BeCN2 (I-42d, no. 122) by r2SCAN meta-GGA -> heat capacity per unit mass at 300 K 1.12 kJ/(kg K)
Y3Al3Cr2O12 (Ia-3d, no. 230) by r²SCAN+U -> Y phonon band center 190 cm-1, Al phonon band center 479 cm-1, Cr phonon band center 325 cm-1, O phonon band center 475 cm-1